## Nb4CrS8 (space group P63/mmc, No. 194)
r²SCAN results
formation energy from the elements: -1.31 eV per atom

## CoPb15S48 (space group Cm, No. 8)
r2SCAN+rVV10 results
cell volume per atom: 25.7 Å³/atom

## Tc2N (space group P63/mmc)
r²SCAN results
theoretical density: 10.44 g/cm³
energy above the lowest-energy combination of other phases: -27 meV/atom
cohesive energy: 5.98 eV per atom
DOS at EF: 0.46 per eV per atom

## Rb2MoO4 (space group Pnma), (013) surface
r2SCAN+rVV10 results
E_surf: 0.36 J/m2

## Sc4Te2Se (space group R-3m)
GGA-PBEsol results
theoretical density: 5.20 g/cm³
energy above the lowest-energy combination of other phases: 154 meV/atom
DOS at EF: 0.97 per eV per atom

## In7BiAs8S32 (space group I-4, No. 82)
HSEsol results
cell volume per atom: 25.8 Å³/atom

## Hf2CuN (space group Cmcm), (001) surface
GGA-PBEsol results
E_vac − EF: 3.75 eV

## Mo3Ca2O8 (space group P-1, No. 2), (01-1) face
r2SCAN+U+rVV10 results
E_surf: 1.07 J/m2